Q: What does DFT (PBEsol) give for LaAuIn3 (space group Fmm2, orthorhombic)?
A: The density of states N(E) averaged over approximately EF ± 0.4 eV is 0.330 states/eV per atom, the Hill-averaged shear modulus GH is 30.28 GPa, the aggregate Young's modulus Y (VRH) is 79.92 GPa, the isotropic Poisson ratio (VRH) is 0.320, the speed of sound (longitudinal, polycrystalline) is 3.538 km s⁻¹ and the vt (polycrystal) is 1.821 km s⁻¹.

Task: estimate the r2SCAN+D4 result for a Se substitutional on S (Se_S) in Ca2SCl2 (space group R-3m, rhombohedral) (substituted fraction x = 1/7) (remark: doubtful: it includes the strain energy of another functional's geometry).
Answer: substitution energy 0.42 eV

In experiments on undoped YN (Fm-3m), the band gap is 1.5 eV.
Q: What does HSE12s give for a C substitutional on N (C_N) in B1 YN (substituted fraction x = 1/16)?
A: The theoretical largest energy gap near the Fermi level is 0.503 eV, the theoretical gap between the highest occupied and lowest unoccupied levels is 0.000 eV, the total spin magnetic moment of the cell is 0.989 μ_B and the largest local spin magnetic moment μ_spin is 0.330 μ_B.

Task: estimate the DFT (PBEsol) result for the beta-SrHN(010) surface (slab thickness = 5.8 Å).
Answer: ionization energy 2.78 eV